DFT results

Task: estimate the r²SCAN result for W2B on Ge(001).
Answer: interface energy 1.94 J/m²

Task: estimate the r²SCAN result for Nb deposited on BP(001).
Answer: interface energy 0.34 J/m²

Task: estimate the r²SCAN result for VNi₃ deposited on O-terminated diamond(111).
Answer: interface energy -3.58 J/m²

Task: estimate the r²SCAN result for CoSi deposited on InP(100).
Answer: interface energy 1.40 J/m²